First-principles data

Q: What does rev-vdW-DF2 give for BaIK₃Se₂ (P4/mmm)?
A: The average electron effective mass is 0.29 m_e.

Task: estimate the PBEsol result for HfO₉Sr₃Ti₂ (Cmmm) (-1% equibiaxial strain in (001)).
Answer: average electron effective mass 0.60 m_e

Q: What does PBE give for F₂Pb (P2₁2₁2₁) (in the unit cell of SnF₂)?
A: The average electron effective mass is 0.72 m_e.

Q: What does PBEsol give for AlN ([112̄0] axis strained uniaxially by -0.8%)?
A: The average electron effective mass is 0.30 m_e.

Task: estimate the LDA result for Pb5STe4 (C2/m) (remark: doubtful).
Answer: average electron effective mass 0.12 m_e

Q: What does GLLB-SC give for Sn3Ge3N8 (R-3m) (+2.25% biaxial strain in the (0001) plane)?
A: The average electron effective mass is 0.12 m_e.

Q: What does WC give for Ca2TiSnO6 (Pmm2)?
A: The average electron effective mass is 0.64 m_e.

Task: estimate the optB86b-vdW result for GeSi5C6 (P3m1).
Answer: average electron effective mass 0.45 m_e